DFT results

At the r2SCAN+rVV10 level, tetragonal Fe2KS2 (I4/mmm) shows a theoretical minimum direct band gap of 0.24 eV.
According to r2SCAN+rVV10, tetragonal BiCsMn (P4/nmm) has a theoretical minimum direct band gap of 0.97 eV.
According to HSE06, hexagonal Ca(OH)Cl (calcium hydroxide chloride) (P63mc) has a theoretical minimum direct band gap of 6.95 eV.
According to HSE06, trigonal AlC2LiO6 (P-31c) has a theoretical minimum direct band gap of 7.06 eV, a ρ of 2.85 g/cm^3 and an E_hull (compound itself excluded from the hull) of 14 meV/atom.
According to HSE06, anti-Ruddlesden-Popper Ca4OP2 has a theoretical minimum direct band gap of 2.30 eV.
At the HSE06 level, tetragonal Cs2I5Pt (P4/mmm) shows a theoretical minimum direct band gap of 1.10 eV.
At the r2SCAN+rVV10 level, monoclinic CoH3O5Ti (Cm) shows a theoretical minimum direct band gap of 2.07 eV.
According to HSE06, PdGa2S4 (I4/m) has a theoretical minimum direct band gap of 2.93 eV.
According to r2SCAN+rVV10, orthorhombic CsF6FePd (Imma) has a theoretical minimum direct band gap of 0.92 eV.
At the HSE06 level, orthorhombic N4OSi4 (Pmm2) shows a theoretical minimum direct band gap of 4.14 eV.
At the r2SCAN+U level, trigonal CsFeMo2O8 (P-3) shows a theoretical minimum direct band gap of 3.00 eV.
At the HSE06 level, trigonal MoNe2S2 (P3m1) shows a theoretical minimum direct band gap of 2.18 eV.